At the HSE level, F on Sb's site in AlSb [F-43m] shows a most positive stable charge of 2 e and a lower end of the stable charge-state range of -2 e.
At the DD-RSH-CAM level, a vanadium-on-Si substitution in β-N₄Si₃ (remark: this method missed its lab check) shows a most positive stable charge of 1 e and a lower end of the stable charge-state range of -2 e.
According to HSE, a Si-on-Hf substitution in HfO₄Zr [No. 2] (ordered alloy) (remark: the carriers may be the host's own; a charge may not be stable) has a most positive stable charge of 4 e.
According to dielectric-dependent range-separated hybrid r2SCAN, an adatom of H on free-standing monolayer WSe2 (2H) under 2% biaxial tension has a stable charge state, max. of 1 e and a lowest accessible stable charge state q of -1 e.
According to r2SCAN+rVV10 with HSE06 band edges, a F interstitial defect in ZB InP (remark: a lower state may be missing) has a most positive stable charge of 1 e and a lower end of the stable charge-state range of -1 e.
According to HSE, a F interstitial defect in ferroelectric LiO₃Ta (remark: a lower state may be missing; the guest may have taken a host atom's site; a further charge may be stable; this method missed its lab check) has a most positive stable charge of 3 e.
According to r2SCAN+rVV10 with HSE06 band edges, Si on As's site in As2Se3 [C2/m] (on the 4i site with 6 Se neighbours at a mean 2.68 Å) (remark: this method missed its lab check) has a most positive stable charge of 1 e and a lower end of the stable charge-state range of 0.00 e.
According to HSE, a Nb-on-Sn substitution in α-OSn (remark: a charge may not be stable; this method missed its lab check) has a most positive stable charge of 2 e.
According to r2SCAN with HSE06 band edges, a Pt-on-Si substitution in zinc-blende GeSi [No. 216] has a most positive stable charge of 1 e and a lower end of the stable charge-state range of -1 e.
At the DD-RSH-CAM level, Sn on Al's site in alpha-Al2O3 [R-3c] (remark: this method missed its lab check) shows a most positive stable charge of 1 e and a lower end of the stable charge-state range of -1 e.
At the r2SCAN with HSE06 band edges level, interstitial Co in wurtzite ZnO [P63mc] (remark: a lower state may be missing; a charge may not be stable; a further charge may be stable) shows a most positive stable charge of 3 e.
According to HSE, Nb on Mo's site in 2H-MoS2 [P63/mmc] (remark: this method missed its lab check) has a most positive stable charge of 0.00 e and a lower end of the stable charge-state range of -1 e.